| compound | symmetry | case | theory | remark | result |
|---|---|---|---|---|---|
| SiO2 on GaN(1-100) | - | Si atom (bonded to 3 O at 1.61 to 1.63 Å and 1 Si at 2.41 Å; 1.2 Å from the defect's centre; 4.6 Å into the amorphous SiO2 from the interface) at an O vacancy (charge 0; 4.3 Å into the amorphous SiO2 from the interface) in a stack | HSE06 ΔSCF | atoms' shifts narrowly missed their lab check; one small model of the interface; the frozen core made Si's shifts 12% too large in test molecules | core-level Si 2p binding-energy shift (relative to the mean line inside the amorphous SiO2 without the defect) -0.90 eV |
| SiO₂ on (001) silicon (model 3) | - | Si atom (bonded to 4 Si at 2.31 to 2.36 Å; 2.4 Å from the defect's centre; 4.8 Å into the Si from the interface) at a Si vacancy (charge +1; spin moment 1 μB; 3.4 Å into the Si from the interface) in a stack | HSE06 ΔSCF | atoms' shifts narrowly missed their lab check; one small model of the interface; the mean of any spin-split line; atoms move off their sites; the defect has rebonded away from its first site; the frozen core made Si's shifts 12% too large in test molecules | core-level Si 2p binding-energy shift (relative to the same atom without the defect) 0.24 eV |
| corundum (Al₂O₃) | - | (C_O + Si_Al) complex, charge -3, atom: Si with 1 C at 1.70 Å and 2 O at 1.80 Å, part of the defect | r2SCAN ΔSCF | such values missed their lab check; the frozen core may make Si's shifts 10 to 20% too large | core-level Si 2p binding-energy shift (relative to Si on Al's site at charge +1) -6.41 eV; initial-state part of the Si 2p shift (relative to Si on Al's site at charge +1) -5.98 eV; final-state (screening) part of the Si 2p shift (relative to Si on Al's site at charge +1) -0.43 eV |
| orthorhombic Hf0.5Zr0.5O2(100) on amorphous SiO2 | - | Si atom (bonded to 3 O at 1.61 to 1.62 Å and 1 Si at 2.33 Å; 1.2 Å from the defect's centre; 5.7 Å into the amorphous SiO2 from the interface) at an O vacancy (charge 0; 5.8 Å into the amorphous SiO2 from the interface) in a stack | HSE06 ΔSCF | atoms' shifts narrowly missed their lab check; one small model of the interface; the alloy is an ordered stand-in; the frozen core made Si's shifts 12% too large in test molecules | core-level Si 2p binding-energy shift (relative to the same atom without the defect) -0.66 eV |
| Si₂N₂O/Si(001) interface | - | Si atom (bonded to 1 N at 1.76 Å and 3 Si at 2.35 to 2.47 Å; 1.3 Å from the defect's centre; 0.7 Å into the Si from the interface) at an O vacancy (charge 0; 0.5 Å into the amorphous Si2N2O from the interface) in a stack | HSE06 ΔSCF | atoms' shifts narrowly missed their lab check; one small model of the interface; the frozen core made Si's shifts 12% too large in test molecules | core-level Si 2p binding-energy shift (relative to the same atom without the defect) -0.58 eV |
| cubic Y₂O₃ | #206 | (N_O + Si_Y) complex, charge -2, on the Y site with 6 O at 2.25 to 2.33 Å, atom: Si with 1 N at 1.72 Å, 2 O at 1.73 to 1.75 Å and 3 Y at 2.88 to 3.00 Å, part of the defect | r2SCAN ΔSCF | such values missed their lab check; the frozen core may make Si's shifts 10 to 20% too large | core-level Si 2p binding-energy shift (relative to Si on Y's site at charge +1) -2.97 eV; initial-state part of the Si 2p shift (relative to Si on Y's site at charge +1) -2.25 eV; final-state (screening) part of the Si 2p shift (relative to Si on Y's site at charge +1) -0.72 eV |
| baddeleyite-type HfO₂ | - | (Si_Hf + Y_Hf) complex, charge -1, atom: Si with 4 O at 1.64 to 1.71 Å, part of the defect | HSE06 ΔSCF on r2SCAN geometries | such values missed their lab check; the frozen core may make Si's shifts 10 to 20% too large | core-level Si 2p binding-energy shift (relative to Si on Hf's site at charge 0) -0.29 eV |
| amorphous HfO2 on amorphous SiO2 | - | Si atom (bonded to 3 O at 1.67 to 1.70 Å and 1 Hf at 2.79 Å; 2.8 Å from the defect's centre; 0.9 Å into the amorphous SiO2 from the interface) at an O vacancy with added H (charge -1; 1.6 Å into the amorphous HfO2 from the interface) in a stack | PBEsol ΔSCF on HSE06 geometries | atoms' shifts narrowly missed their lab check; one small model of the interface; includes a wider rearrangement of the stack; atoms move off their sites; the frozen core made Si's shifts 12% too large in test molecules | core-level Si 2p binding-energy shift (relative to the mean line inside the amorphous SiO2 without the defect) -1.91 eV; initial-state part of the Si 2p shift (relative to the mean line inside the amorphous SiO2 without the defect) -1.15 eV; final-state (screening) part of the Si 2p shift (relative to the mean line inside the amorphous SiO2 without the defect) -0.76 eV |